Computed values

Formula, Space group, Theory, Result
EuIn2P2, P63/mmc, r²SCAN+rVV10, average Bader charge of Eu 1.37 e; average Bader charge of In 0.64 e; average Bader charge of P -1.33 e
CuAgZn5, P4/mmm, DFT-r2SCAN, average Bader charge of Cu -0.35 e; average Bader charge of Ag -0.30 e; average Bader charge of Zn 0.13 e
monoclinic FeCrSc, "C2/m, No. 12", DFT-r2SCAN, average Bader charge of Sc 1.42 e; average Bader charge of Cr -0.39 e; average Bader charge of Fe -1.02 e
orthorhombic GaTi6C4, "Cmcm, No. 63", DFT-r2SCAN, average Bader charge of Ti 1.55 e; average Bader charge of Ga -1.51 e; average Bader charge of C -1.95 e
cubic gallium(III) fluoride (GaF3), "Im-3, No. 204", DFT-r2SCAN, average Bader charge of Ga 2.26 e; average Bader charge of F -0.75 e
tetragonal OsNiTi2Sb2, "I-42d, No. 122", DFT-r2SCAN, average Bader charge of Ti 1.42 e; average Bader charge of Ni -0.89 e; average Bader charge of Os -1.53 e; average Bader charge of Sb -0.21 e
RbGd2CuSe4, Cmcm, r²SCAN+rVV10, average Bader charge of Rb 0.80 e; average Bader charge of Gd 1.85 e; average Bader charge of Cu 0.34 e; average Bader charge of Se -1.21 e
monoclinic PbCs2PoSe, "P21/m, No. 11", r²SCAN+rVV10, average Bader charge of Cs 0.76 e; average Bader charge of Pb 0.51 e; average Bader charge of Po -0.91 e; average Bader charge of Se -1.12 e